DFT results

1. wurtzite AlN with Ga on 33.3% of the cation sites, stress-free, one quasi-random Al32Ga16N48 cell, lowest unconstrained path found for polarization reversal in 48 formula units: r²SCAN (remark: not checked against measurements) transition-state energy for polarization switching, relative to the initial polar state 98.7 meV per formula unit
2. zinc- and silicon-codoped wurtzite Al0.75Sc0.25N, with 2.08% and 2.08% of cation sites occupied, respectively, zero external stress, single Al34Sc12SiZnN48 SQS cell, concerted ferroelectric switching via layered hexagonal geometry: r²SCAN (remark: not checked against measurements) transition-state energy for polarization switching, relative to the initial polar state 137.1 meV per formula unit, energy difference between the reversed and initial states at fixed dopant positions 7.4 meV per formula unit, spontaneous polarization P_s (half the switched charge along c) 118.5 μC/cm2
3. wurtzite Al0.75Sc0.25N with 12.5% B on the cation sublattice, zero external stress, single Al30Sc12B6N48 SQS cell, concerted ferroelectric switching via layered hexagonal geometry: LDA (remark: not checked against measurements) transition-state energy for polarization switching, relative to the initial polar state 148.5 meV per formula unit, energy difference between the reversed and initial states at fixed dopant positions 11.6 meV per formula unit
4. polar orthorhombic HfO2 containing Zr on 50% of the cation sites in a planar arrangement, adjacent cation planes normal to the b axis being filled in turn, uniform P → −P switching, polar ↔ spacer layer conversion, unstressed Hf16Zr16O64 cell: LDA (remark: not checked against measurements; another path to the same state is lower) transition-state energy for polarization switching, relative to the initial polar state 145.2 meV per formula unit